Simulation summary

formula & space group & case & method & remark & result & expt. \\
\hline
hexagonal La2O3 & P-3m1 & Fe on La's site, net spin 6 μB at charge +3 and 7 μB at charge +2, in a metastable form at charge +3 & DD-r²SCAN & the same atoms are lower as another defect; may be a broken-symmetry spin state; the host itself traps this carrier about as well & ε(3+/2+) − E$_{v}$ 0.94 eV; E$_{c}$ − ε(3+/2+) 5.09 eV & - \\
cristobalite-like GeSe$_{2}$ & I-42d, tetragonal & Ag interstitial (Ag$_{\mathrm{i}}$) & DD-RSH-CAM & a lower state may be missing; less sure for a partly filled d or f shell; a charge may not be stable; this method missed its lab check & ε(−/2−) − E$_{v}$ 2.82 eV; E$_{c}$ − ε(−/2−) 0.03 eV & - \\
HfZrO$_{4}$ & Pc, monoclinic & F–La defect pair (F$_{\mathrm{O}}$–La$_{\mathrm{Hf}}$), ordered alloy, lowest-energy configuration for each charge state & HSE06 & its two charges lie on unlike sites or axes; not checked against measurements & acceptor ionization energy (0/−) 5.28 eV; pressure dependence of the (0/-1) level above E$_{V}$, d(E$_{T}$ − E$_{V}$)/dP 16 meV/GPa; pressure coefficient of the energy separation from the (0/-1) level up to the CBM -5 meV/GPa & - \\
Co atom inserted into amorphous As$_{2}$Se$_{3}$ & - & average of the lowest-energy sites of the cells & DD-PBE0 on r²SCAN geometries & not checked against measurements; a learned potential made the glass; the guest binds to a flaw of the glass in some cells; charge or spin leaves the guest in some cells; an electronic state is unsure & ε(3+/2+) − E$_{v}$ 0.06 eV & - \\
tetragonal PbTiO3 & P4mm & Se on O's site, on the 1b site with 1 Ti neighbours at a mean 1.76 Å & HSE06 & the host's gap is unsure & ε(+/0) − E$_{v}$ 0.72 eV; donor ionization energy (+/0) 2.39 eV & - \\
zinc-blende ZnS & F-43m & Cl on S's site & HSE06 + a hydrogenic model with r²SCAN's band mass & the host's gap may be too narrow; this method missed its lab check & ε(+/0) − E$_{v}$ 3.34 eV; donor ionization energy (+/0) 0.04 eV & ZnS (phase not stated): defect level below the conduction band 0.1 eV (for Cl, donor, Cl on S site), defect level below the conduction band 100 meV (for Cl, donor, anion site) \\
HfSiO4 & I41/amd & Si on Hf's site, net spin 0 μB at charge 0 and 1 μB at charge -1 & HSE06 & - & acceptor ionization energy (0/−) 5.20 eV; E$_{c}$ − ε(0/−) 2.04 eV & - \\
monoclinic HfO2 & P21/c & Lu on Hf's site next to Lu on Hf's site, net spin 1 μB at charge +1 and 0 μB at charge 0 & r²SCAN & one charge would lose its carrier to a band; the host itself traps this carrier about as well; this method missed its lab check & ε(+/0) − E$_{v}$ -0.06 eV; donor ionization energy (+/0) 4.65 eV & - \\
α-TeO$_{2}$ & - & K incorporated on the Te sublattice (K$_{\mathrm{Te}}$) & G0W0@r²SCAN + r²SCAN relaxation energies & the host's gap may be too narrow; the carriers probably lie mostly on the host's atoms; not converged with the cell's size; not checked against measurements & ε(−/3−) − E$_{v}$ 1.72 eV & - \\
monoclinic ZrO$_{2}$ & P2$_{1}$/c, monoclinic & Ag incorporated on the Zr sublattice (Ag$_{\mathrm{Zr}}$), μ$_{tot}$(q = -1) = 0 μB, μ$_{tot}$(q = -2) = 1 μB & HISS & this method missed its lab check & ε(−/2−) − E$_{v}$ 2.40 eV; E$_{c}$ − ε(−/2−) 3.74 eV & - \\
α-Al$_{2}$O$_{3}$ & R-3c, rhombohedral & Mg–Si defect pair (Mg$_{\mathrm{Al}}$–Si$_{\mathrm{Al}}$), ground-state configuration in each charge state & r²SCAN & the pair may not be bound; its two charges lie on unlike sites or axes; not checked against measurements & ε(0/2−) − E$_{v}$ 6.57 eV; pressure dependence of the (0/-2) level above E$_{V}$, d(E$_{T}$ − E$_{V}$)/dP 40 meV/GPa; pressure coefficient of the energy separation from the (0/-2) level up to the CBM 9 meV/GPa & - \\
alpha-quartz SiO2 & P3221 & Al on Si's site next to interstitial F, net spin 0 μB at charge 0 and 1 μB at charge -1 & r²SCAN & the same atoms are lower as another defect; this method missed its lab check & acceptor ionization energy (0/−) 1.36 eV; E$_{c}$ − ε(0/−) 5.25 eV & - \\
bixbyite Sc$_{2}$O$_{3}$ & - & Ta incorporated on the Sc sublattice (Ta$_{\mathrm{Sc}}$), Wyckoff position 24d, coordinated by 6 O at an average distance of 2.12 Å & r²SCAN with HSE06 band edges & spin-orbit coupling matters here, and is left out; less sure for a partly filled d or f shell; a charge may not be stable; the host's gap may be too narrow & ε(2+/+) − E$_{v}$ 4.53 eV; E$_{c}$ − ε(2+/+) 1.16 eV; ε(+/0) − E$_{v}$ 4.64 eV; donor ionization energy (+/0) 1.05 eV; ε(−/2−) − E$_{v}$ 5.41 eV; E$_{c}$ − ε(−/2−) 0.28 eV & - \\
wurtzite GaN & - & As–Cd defect pair (As$_{\mathrm{N}}$–Cd$_{\mathrm{Ga}}$), ground-state configuration in each charge state & r²SCAN & its two charges lie on unlike sites or axes; not checked against measurements & ε(+/0) − E$_{v}$ 0.11 eV; pressure dependence of the (+1/0) level above E$_{V}$, d(E$_{T}$ − E$_{V}$)/dP -1 meV/GPa; pressure coefficient of the energy separation from the (+1/0) level up to the CBM 37 meV/GPa & - \\
Aurivillius-phase SrBi$_{2}$Ta$_{2}$O$_{9}$ & Cmc2$_{1}$, orthorhombic & Gd incorporated on the Sr sublattice (Gd$_{\mathrm{Sr}}$) & DD-RSH-CAM + a hydrogenic model with r²SCAN's band mass & this method missed its lab check; 4f levels left out & ε(+/0) − E$_{v}$ 4.43 eV; donor ionization energy (+/0) 0.00 eV & - \\
zinc blende BAs & - & Er substitutional on B & G0W0@r²SCAN + r²SCAN relaxation energies & not converged with the cell's size; not checked against measurements; 4f levels left out & ε(2+/+) − E$_{v}$ 0.35 eV; ε(+/0) − E$_{v}$ 0.50 eV & - \\